DFT results

Within HSE06, Zn on Al's site near the interface of amorphous Al2O3 on amorphous InGaZn4O7 (1.9 Å into the amorphous Al2O3 from interface 2, at a site bonded to 5 O) (remark: one site in one model; shallow levels aren't counted) is found to have a stable charge state at the a-InGaZn4O7 VBM of 1 e and a stable charge state at the CBM of amorphous InGaZn4O7 of -1 e.